Simulation summary

a Si dangling bond (backed by three Si) near the interface of SiO2 on Si(001), 0.7 Å into the Si from interface 2, total charge -1, reaction: Si-H + H in a bond of the channel → bare Si + H2 by hybrid DFT (HSE06) (remark: one path at one site in one model; the bonds that change differ from those named; this method missed its lab check) → energy of the initial state relative to the neutral dangling bond alone, H2 in the gas and an electron at the conduction edge of Si -0.10 eV, energy of the transition state relative to the neutral dangling bond alone, H2 in the gas and an electron at the conduction edge of Si 0.74 eV, energy of the final state relative to the neutral dangling bond alone, H2 in the gas and an electron at the conduction edge of Si -0.25 eV